DFT results

compound & symmetry & case & theory & remark & result \\
\hline
Zr2CoNiGe2 & P-4m2 & - & r2SCAN & doubtful: it includes the strain energy of another functional's geometry & energy of mixing from ZrCoGe and ZrNiGe in the P4/nmm structure -16.60 meV/atom \\
TaRh$_{7}$ & Fm$\bar{3}$m, cubic & Rh-site Ir ($\mathrm{Ir_{Rh}}$) (next to 12 Rh), 1 of 28 replaced & r2SCAN & - & substitution energy -0.1 eV \\
ordered Mg$_{0.8}$Zn$_{0.2}$In & P4/mmm, tetragonal & (1 0 1) slab, slab thickness = 9.4 Å & HISS & doubtful: it includes the strain energy of another functional's geometry & surface energy 0.6 J/m² \\
tetragonal zircon bismuth orthovanadate & I4$_{1}$/amd, tetragonal & Bi-site Re ($\mathrm{Re_{Bi}}$), 1 of 6 replaced & r2SCAN & - & net spin moment of the cell 2 μB; largest spin moment on one atom 1.834 μB \\
K$_{2}$LiCrF$_{6}$ & Fm$\bar{3}$m, cubic & K-site Tl ($\mathrm{Tl_{K}}$), 1 of 8 replaced & PBEsol+U & - & net spin moment of the cell 12 μB; largest spin moment on one atom 2.839 μB \\
Ca3Mg4La & P4/mmm & (110) surface, 5.5 Å film & r2SCAN & - & work function 3.0 eV \\
ZrS$_{2}$I$_{2}$ & P$\bar{1}$, triclinic & - & rVV10 & - & lowest optical phonon at the zone centre (negative if imaginary) 51.85 cm⁻¹ \\
Au$_{4}$Ag$_{5}$ & I4/mmm, tetragonal & (1 1 0) slab, slab thickness = 6.1 Å & EAM (force field) & - & surface energy 1.2 J/m² \\
In3As2Sb & P-3m1 & - & PBEsol & - & lattice constant a 4.029 Å; lattice constant c 10.33 Å \\
TiIrSi & Pnma, orthorhombic & - & PBEsol & - & formation energy -1.0 eV per atom \\
InBNP & Cm, monoclinic & (0 1 0) slab, slab thickness = 4.5 Å & HSE06 & doubtful: it includes the strain energy of another functional's geometry & surface energy 0.2 J/m² \\
K2LaYO4 & P2/m & Sr substituting for K (site 2 of 2), 1 in 8 & HSE06 & - & calculated widest gap near the Fermi level 4.746 eV; calculated gap between filled and empty levels 0.000 eV \\
TiCuAl$_{5}$ & R3m, rhombohedral & - & optB88-vdW & - & density of states within about 0.4 eV of the Fermi level 0.576 states/eV per atom \\
Ca$_{2}$SF$_{2}$ & P$\bar{3}$m1, trigonal & (11$\bar{2}$0) slab, slab thickness = 9.7 Å & r2SCAN & - & calculated smallest direct gap 3.560 eV \\
Pt$_{2}$AgS$_{3}$ & P$\bar{3}$m1, trigonal & - & evGW0@r2SCAN & - & calculated band gap 0.3 eV \\
MgLaPd4In2 & R-3m & - & PET-OMAD-S (machine-learned potential) & - & elastic constant C44 22.26 GPa; Poisson's ratio (Hill average) 0.386; longitudinal speed of sound in a polycrystal 3.713 km/s; transverse speed of sound in a polycrystal 1.603 km/s; elastic Debye temperature 201.8 K \\
MgRhCoSi & F$\bar{4}$3m, cubic & (1 1 0) slab, slab thickness = 4.1 Å & MACE-MPA-0 (machine-learned potential) & - & surface energy 1.1 J/m² \\
Pt2Co3Cu3 & C222 & - & PBEsol & - & mean distance from Co to its 12 nearest neighbours 2.574 Å \\
K$_{2}$SrCr$_{2}$O$_{8}$ & R$\bar{3}$m, rhombohedral & neutral missing Cr atom ($\mathrm{v_{Cr}}$), periodic cell with 26 atoms & r2SCAN+rVV10 & doubtful: the cell's symmetry or starting geometry may have kept it from a lower structure & net spin moment of the cell 6 μB; largest spin moment on one atom 1.504 μB \\
PtPd$_{8}$Sn$_{2}$ & - & (001) surface slab, ca. 12 Å thick, in the ordered crystal's own setting, outermost Pd sites occupied by Cu & r2SCAN & - & calculated band gap 0.0 eV \\
BaZnGa & P63/mmc & Cs substituting for Ba, 1 in 8 & PBEsol & - & density of states within about 0.4 eV of the Fermi level 0.839 states/eV per atom \\
LiCrSe$_{2}$ & R$\bar{3}$m, rhombohedral & - & r2SCAN+rVV10 & - & formation energy -1.1 eV per atom \\
CaLaZn & I4mm & (100) surface, 5.4 Å film & r2SCAN & - & work function 3.2 eV \\
ordered Sn$_{0.5}$Ge$_{0.5}$ & P2$_{1}$, monoclinic & (0 0 1) slab, 15.1 Å slab, dangling bonds saturated with H & HISS & - & calculated band gap 1.2 eV \\